{"compound": "WNbSSe3", "system": "free-standing 2D crystal", "method": "PBEsol", "remark": "doubtful", "work function [eV]": 5.44}
{"compound": "Ni2PClBr2", "system": "sheet", "method": "PBE", "remark": "doubtful", "work function [eV]": 5.54}